Computed values

adsorbate-free Pt (111) facet, surface Pt atom (bonded to 9 Pt, and to Ga of the adsorbate; level with the adsorbate-free surface's top heavy atom; one of 3 alike) beside reacted GaEt3 (split into C2H5Ga (on Pt) and 2 × C2H5 (on Pt)), adsorbate coverage of 0.94 per nm² by r2SCAN+rVV10 (remark: other products may be lower) -> shortest Pt–Pt bond 2.74 Å, max. Pt-Pt bond distance 2.86 Å, distance from surface Pt to the bonded Ga atom of the adsorbate 2.48 Å